First-principles data

With LAK + Landauer transport, we obtain for Ta at the Σ3 (112)[1-10] symmetric tilt grain boundary in fcc Ir (substituting for Ir, 1.38 solute atoms per nm²) (remark: the same calculation in r2SCAN missed its lab check on pure metals' clean boundaries; the solute hardly binds there; the solute's site lies off the boundary plane; may not be converged) an excess specific resistance relative to the clean boundary of 0.071 fΩ m², a resistance–area product (RA) of 0.674 fΩ m², a mean electron reflection probability of 57.0 % and a ballistic Landauer conductance per unit area of 0.8445 ×10¹⁵ S/m².
With PBEsol + spin-orbit coupling + Landauer transport, we obtain for P at the Σ5 (310)[001] symmetric tilt grain boundary in bcc W (interstitial, 1.26 solute atoms per nm²) (remark: the same calculation in r2SCAN missed its lab check on pure metals' clean boundaries; may not be converged) an excess specific resistance relative to the clean boundary of 0.040 fΩ m², a resistance–area product (RA) of 1.28 fΩ m², a mean electron reflection probability of 50.7 % and a ballistic Landauer conductance per unit area of 0.3976 ×10¹⁵ S/m².